r2SCAN+rVV10 run on Mg3InSc4Ni2 (Amm2) (remark: doubtful: the cell and its end members may not have kept one structure) finished: energy of mixing from Mg2Sc2Ni and In2Sc2Ni in the I4/mmm structure = -55.80 meV/atom
GGA-PBEsol run on MgInSc2Ni (Cmcm) (remark: doubtful: the cell and its end members may not have kept one structure) finished: energy of mixing from Mg2Sc2Ni and In2Sc2Ni in the I4/mmm structure = -76.32 meV/atom